Simulation summary

compound  system  theory  remark  log10(rate on TiN(100) / rate on SiO2) at 150 °C
adsorbate-free TiN(100) paired with non-crystalline SiO2 bearing 4.1 OH per square nanometre  initial uptake of bis(tert-butylimido)bis(dimethylamido)molybdenum after the inhibitor 3-hexyne (100 Pa; a full layer wherever it stays), precursor pressure of 10 Pa  transition-state theory on r2SCAN+rVV10 (no better than guessing on published processes)  this method missed its lab check on sticking probabilities; first steps on ideal surfaces, not a film's selectivity; one patch of a glass that a learned potential made; the slab has a lower form; this approach missed its lab check on selectivity; uptake on SiO2 may be too high; uptake on TiN(100) is rough  -28.6